DFT results

Crystal  Space group  Case  Functional  Remark  Result
rhombohedral ordered Hg0.5Zn0.5S0.5Se0.5  #160  -  DFT (PBEsol)  -  lattice parameter along the a axis 4.069 angstrom; unit cell dimension c 19.96 angstrom
tetragonal ordered Hf0.5Zr0.5O2  #115  N-on-O substitution (N_O) (next to 2 Hf), 1 in 16  DFT (PBE)  -  lattice parameter along the a axis 3.636 angstrom; unit cell dimension c 5.228 angstrom; avg. dopant–NN distance (2 neighbors) 2.097 angstrom; lattice volume change on a per-atom basis 0.723 %
monoclinic PbMg  #12  -  DFT (PBEsol)  -  lattice parameter along the a axis 11.31 angstrom; cell parameter along the b axis 3.431 angstrom; unit cell dimension c 5.385 angstrom; D_calc 7.606 g/cm³; ⟨dNN⟩ 3.107 angstrom; conventional unit cell angle β 104.7 degrees
cubic AgBa2Sb  #225  Cd-on-Ag substitution (Cd_Ag), 1 in 8  r2SCAN meta-GGA  -  lattice parameter along the a axis 8.347 angstrom; avg. dopant–NN distance (8 neighbors) 3.682 angstrom; lattice volume change on a per-atom basis 0.619 %
epsilon-Fe3N  -  C-on-N substitution (C_N), 1 in 6  DFT (PBEsol)  -  lattice parameter along the a axis 4.577 angstrom; unit cell dimension c 4.263 angstrom; avg. dopant–NN distance (6 neighbors) 1.891 angstrom; lattice volume change on a per-atom basis 0.004 %
alpha-PbO2-type GeO2  #60  -  r2SCAN meta-GGA  -  lattice parameter along the a axis 4.318 angstrom; cell parameter along the b axis 5.332 angstrom; unit cell dimension c 4.780 angstrom
tetragonal Ti2CuS4  #141  Pt-on-Ti substitution (Pt_Ti), 1 in 8  DFT (PBEsol)  -  lattice parameter along the a axis 6.972 angstrom; unit cell dimension c 9.897 angstrom; avg. dopant–NN distance (6 neighbors) 2.394 angstrom; lattice volume change on a per-atom basis -0.086 %
rhombohedral IrRu3O8  #148  -  DFT (PBE)  -  lattice parameter along the a axis 6.906 angstrom; unit cell dimension c 8.465 angstrom
monoclinic ordered Sn0.5Ge0.5Te  #8  -  DFT-LDA  doubtful  lattice parameter along the a axis 7.448 angstrom
In3Ga2P3As2  R3m  Si substituting for P (site 2 of 3), 11.1% Si  DFT (PBE)  -  lattice parameter along the a axis 4.163 angstrom; unit cell dimension c 50.88 angstrom; avg. dopant–NN distance (4 neighbors) 2.562 angstrom; lattice volume change on a per-atom basis 0.322 %
ScAlN2  P3m1  -  DFT (PBE)  -  lattice parameter along the a axis 3.331 angstrom; unit cell dimension c 20.94 angstrom
half-Heusler NiScSb  -  Au-on-Ni substitution (Au_Ni), 1 in 8  DFT (PBE)  -  lattice parameter along the a axis 6.172 angstrom; avg. dopant–NN distance (8 neighbors) 2.779 angstrom; lattice volume change on a per-atom basis 2.609 %
W2SeTe3  P3m1  Ta substituting for W (next to 3 Se and 3 Te), 25% Ta  rev-vdW-DF2  -  lattice parameter along the a axis 3.511 angstrom; unit cell dimension c 13.79 angstrom; avg. dopant–NN distance (6 neighbors) 2.699 angstrom; lattice volume change on a per-atom basis 1.556 %
hexagonal RhMnAs  #189  Cu-on-Rh substitution (Cu_Rh), 11.1% Cu  DFT (PBEsol)  -  lattice parameter along the a axis 6.401 angstrom; unit cell dimension c 3.588 angstrom; avg. dopant–NN distance (4 neighbors) 2.431 angstrom; lattice volume change on a per-atom basis -0.339 %
GeSe2  -  Zr-on-Ge substitution (Zr_Ge) in a sheet, 1 in 12  DFT (PBEsol)  -  lattice parameter along the a axis 3.579 angstrom; geometric thickness (center to center of the outermost atoms) 3.284 angstrom; avg. dopant–NN distance (6 neighbors) 2.677 angstrom; relative change in area per atom 0.512 %
rhombohedral Al2NP  #160  S-on-N substitution (S_N), 1 in 7  r2SCAN meta-GGA  -  lattice parameter along the a axis 3.527 angstrom; unit cell dimension c 17.43 angstrom; avg. dopant–NN distance (4 neighbors) 2.442 angstrom; lattice volume change on a per-atom basis 4.479 %
vacancy-ordered double perovskite Rb2TiCl6  Fm-3m  Sb substituting for Ti, 1 in 4  DFT (PBE)  -  lattice parameter along the a axis 10.30 angstrom; avg. dopant–NN distance (6 neighbors) 2.537 angstrom; lattice volume change on a per-atom basis 1.909 %
trigonal WSSe  #156  As-on-Se substitution (As_Se) (site 2 of 4), 1 in 12  PBE+D3(BJ)  -  lattice parameter along the a axis 3.219 angstrom; unit cell dimension c 24.76 angstrom; avg. dopant–NN distance (3 neighbors) 2.544 angstrom; lattice volume change on a per-atom basis -0.445 %
ZrTaC2  P4/mmm  -  DFT (PBE)  -  lattice parameter along the a axis 3.244 angstrom; unit cell dimension c 4.561 angstrom; D_calc 10.25 g/cm³; ⟨dNN⟩ 2.280 angstrom; minimum interatomic distance 2.280 angstrom
Sr2ZrRuO6  I4/m  F substituting for O (6-fold site), 16.7% F  r2SCAN meta-GGA  -  lattice parameter along the a axis 5.715 angstrom; unit cell dimension c 8.222 angstrom; avg. dopant–NN distance (2 neighbors) 2.213 angstrom; lattice volume change on a per-atom basis 2.954 %
B-Ta2O5  -  N-on-O substitution (N_O) (site 1 of 3), 10% N  r2SCAN meta-GGA  -  lattice parameter along the a axis 13.01 angstrom; cell parameter along the b axis 4.878 angstrom; unit cell dimension c 5.549 angstrom; avg. dopant–NN distance (2 neighbors) 1.986 angstrom; lattice volume change on a per-atom basis 1.660 %
monoclinic Sc2YN3  #12  -  r2SCAN meta-GGA  -  lattice parameter along the a axis 17.07 angstrom; cell parameter along the b axis 3.287 angstrom; unit cell dimension c 5.708 angstrom
tetragonal PbSbO2Br  #107  -  DFT (PBE)  -  lattice parameter along the a axis 3.918 angstrom; unit cell dimension c 13.33 angstrom; D_calc 7.153 g/cm³; ⟨dNN⟩ 2.465 angstrom; minimum interatomic distance 2.176 angstrom
Zr2CSn MAX phase  #194  B-on-C substitution (B_C), 1 in 8  r2SCAN meta-GGA  -  lattice parameter along the a axis 3.390 angstrom; unit cell dimension c 14.66 angstrom; avg. dopant–NN distance (6 neighbors) 2.352 angstrom; lattice volume change on a per-atom basis 0.885 %